Calculated properties

Compound, Symmetry, System, Theory, Remark, Result
the reaction N2O* → N2* + O* on Ir(111) precovered with 7.8 CO per nm², -, 1.03 nm² cell, optB88-vdW//rev-vdW-DF2, the same calculation in rev-vdW-DF2 missed its lab check on clean surfaces' barriers; the top lies below the separated reactants or products, "reverse activation energy relative to the separately adsorbed products 2.06 eV; saddle-point energy with respect to the gaseous reactant -0.22 eV; ΔΔE_TS (covered − clean, each vs. gas phase) 0.35 eV"
CuAl2, I4/mcm, "randomly placed Zn atoms on Al sites, 11.9 per 100 lattice sites, or 18% of the Al sites", GGA-PBEsol, -, "root mean square deviation (RMSD) of atomic positions from the lattice sites 0.03 angstrom; maximum principal strain of any cell against the equal-volume ideal crystal, uncertainty up to 2 percentage points 2.9 %"